Calculated properties

Task: estimate the DFT (PBE) result for the (110) face of B32 LiAl (9.0-Å-thick slab).
Answer: calculated bandgap 0.00 eV
Measurements on bulk LiAl (NaTl type, Fd-3m) find a band gap of 0 eV (metallic, no gap).